interstitial O in amorphous InGaZnO4 (cooled at 3 K/ps), at a site where it rests at charge 0 as a peroxide ion, with O bonded to Zn at 2.08 Å, Ga at 2.20 Å, Zn at 2.21 Å, and O bonded to Ga at 1.93 Å, In at 2.20 Å by HSE06 hybrid DFT (remark: a learned potential made the glass; not checked against measurements, and a related check on crystals missed; a single hole may be bound too weakly; one site in one model) -> U_eff 0.05 eV
C vacancy near the SiO2-covered polar faces of 4H-SiC, 5.8 Å into the 4H-SiC from interface 2, the C face, (000-1), of 4H-SiC against SiO2, at a site bonded to 4 Si by HISS (remark: one site in one model; the same calculation in HSE06 missed its lab check) -> disproportionation energy U_eff for 2 D^q → D^(q+1) + D^(q−1), q = +1 0.10 eV, disproportionation energy U_eff for 2 D^q → D^(q+1) + D^(q−1), q = 0 1.16 eV, disproportionation energy U_eff for 2 D^q → D^(q+1) + D^(q−1), q = -1 -0.13 eV